Computed values

formula; case; functional; remark; quadrupole coupling C_Q of ¹¹⁵In [MHz]
amorphous InGaZnO4 (cooled at 3 K/ps); "In atom (bonded to 6 O; 3.93 Å from the defect) at an O vacancy holding one H (charge +1; as H on metal; the missing O was bonded to 1 Ga and 2 Zn; nearest metals Ga at 1.5 Å, Zn at 2.0 Å, Zn at 2.6 Å, Ga at 2.9 Å and Ga at 2.9 Å)"; LAK on r2SCAN geometries; "such values missed their lab check, which had only other elements; a learned potential made the glass; includes a lasting rearrangement of the glass"; 190